Calculated properties

We ran r2SCAN on ZnS (space group F-43m) (in tension along [110], other stresses relaxed) and found that its strain energy (at 30% tensile strain) is 281.2 meV/atom and its strain energy (at 32.5% tensile strain) is 308.7 meV/atom.

When zinc(II) oxide (ZnO) (space group P6$_3$mc) (wurtzite, uniaxial tension along [10$\bar{1}$1], all other stress components relaxed) is calculated with r2SCAN, the strain energy (at 1% tensile strain) is 0.4 meV/atom, the strain energy (at 2.5% tensile strain) is 2.6 meV/atom, the strain energy (at 5% tensile strain) is 10.5 meV/atom, the strain energy (at 7.5% tensile strain) is 23.7 meV/atom, the strain energy (at 10% tensile strain) is 42.3 meV/atom and the strain energy (at 12.5% tensile strain) is 66.4 meV/atom.

When MgAl2O4 (space group Fd-3m) (spinel structure, in shear on (111) along [11-2], other stresses relaxed) is calculated with r2SCAN (remark: past the first instability in r2SCAN), the strain energy (at 35% shear strain) is 176.2 meV/atom, the strain energy (at 38.5% shear strain) is 211.3 meV/atom, the strain energy (at 42% shear strain) is 251.3 meV/atom, the strain energy (at 45.5% shear strain) is 295.9 meV/atom, the strain energy (at 49% shear strain) is 346.6 meV/atom and the strain energy (at 50.7% shear strain) is 373.6 meV/atom.

When ordered Sb-for-Ge substitution (1 per 16 Ge sites) in germanium (Ge) (space group Fd$\bar{3}$m) (cell formula Ge$_{15}$Sb, SG R3m, charge 0, tensile axis [111], other σ$_{ij}$ = 0) is calculated with r2SCAN, the strain energy (at 1% tensile strain) is 0.3 meV/atom, the strain energy (at 2.5% tensile strain) is 3.3 meV/atom, the strain energy (at 5% tensile strain) is 15.9 meV/atom, the strain energy (at 7.5% tensile strain) is 36.9 meV/atom, the strain energy (at 10% tensile strain) is 65.4 meV/atom and the strain energy (at 12.5% tensile strain) is 100.1 meV/atom.

We ran r2SCAN on BaF2 (space group Fm-3m) (fluorite-type structure, in tension along [111], other stresses relaxed) and found that its strain energy (at 1% tensile strain) is 0.4 meV/atom, its strain energy (at 2.5% tensile strain) is 2.6 meV/atom, its strain energy (at 5% tensile strain) is 10.0 meV/atom, its strain energy (at 7.5% tensile strain) is 21.5 meV/atom, its strain energy (at 10% tensile strain) is 36.1 meV/atom and its strain energy (at 12.5% tensile strain) is 52.7 meV/atom.

When an ordered alloy with Ag on 1 of 16 Ru sites in Ru (space group P63/mmc) (neutral Ru15Ag cell of symmetry P-6m2, in tension along [0001], other stresses relaxed) is calculated with r2SCAN (remark: run without spin, though a magnetic state lies lower at the highest stress), the strain energy (at 1% tensile strain) is 2.1 meV/atom, the strain energy (at 2.5% tensile strain) is 12.8 meV/atom, the strain energy (at 5% tensile strain) is 48.4 meV/atom, the strain energy (at 7.5% tensile strain) is 101.1 meV/atom, the strain energy (at 8.8% tensile strain) is 131.4 meV/atom and the strain energy (at 10% tensile strain) is 162.9 meV/atom.

When antimony tritelluride (Sb$_2$Te$_3$) (space group R$\bar{3}$m) (tetradymite structure, tensile loading in the [2$\bar{1}$$\bar{1}$0] direction, all other stress components relaxed to zero) is calculated with r²SCAN+rVV10 (remark: past the first instability in r2SCAN+rVV10), the strain energy (at 20% tensile strain) is 142.4 meV/atom, the strain energy (at 22.5% tensile strain) is 172.2 meV/atom, the strain energy (at 24.2% tensile strain) is 193.3 meV/atom, the strain energy (at 25% tensile strain) is 203.5 meV/atom, the strain energy (at 25.6% tensile strain) is 211.1 meV/atom and the strain energy (at 26.2% tensile strain) is 218.6 meV/atom.

We ran r2SCAN on silicon dioxide (SiO$_2$) (space group P4$_1$2$_1$2) (low-cristobalite structure, pulled along [001], all other stress components zero) and found that its strain energy (at 1% tensile strain) is 0.2 meV/atom and its strain energy (at 2.5% tensile strain) is 1.2 meV/atom.